Simulation summary

compound  space group  method  energy of mixing from HfO2 and ZrO2 in the P42/nmc structure [meV/atom]
ordered Hf₀.₇₅Zr₀.₂₅O₂  #121  WC  0.185